DFT results

Task: estimate the PBEsol on HSE06 geometries result for a defect pair of substitutional Be and substitutional Mg in carbon (space group #227) (charge +1, spin 1/2, about Cs symmetry, nucleus: C with 3 C at 1.47 to 1.51 Å and 1 Mg at 2.06 Å, 2.84 Å from the atom with the most spin).
Answer: A$_{iso}$(¹³C) 4.60 MHz, dipolar part of the ¹³C hyperfine interaction, (A∥ − A$_{iso}$)/2 -0.51 MHz and N↑ − N↓ in the atom's Voronoi cell -0.002 electrons

Q: What does PBEsol on HSE06 geometries give for Ir on Si's site in 4H-SiC (space group P63mc) (4H polytype, charge -2, spin 3/2, on the hexagonal site of Si, about C3v symmetry, nucleus: C with 4 Si at 1.86 to 1.91 Å, 4.77 Å from the atom with the most spin, mean of 6 alike)?
A: The A$_{iso}$(¹³C) is 9.24 MHz, the dipolar part of the ¹³C hyperfine interaction, (A∥ − A$_{iso}$)/2 is 0.89 MHz and the N↑ − N↓ in the atom's Voronoi cell is 0.026 electrons.